Computed values

Crystal, Case, Method, Remark, Base-10 logarithm of the per-site reverse rate constant in s⁻¹ at 300 °C and unit coverages
decomposition of surface-bound SiCl4 to surface-bound SiCl3 and Cl on Si-terminated PtSi(011) (b < a < c) bearing an Pt precoverage of 10.1 per nm², 1.58 nm² surface supercell, harmonic transition-state theory on optB88-vdW//rev-vdW-DF2, the same calculation in rev-vdW-DF2 missed its lab check on clean surfaces' barriers; the surface itself rearranges; an adsorbed state may be short-lived, -4.6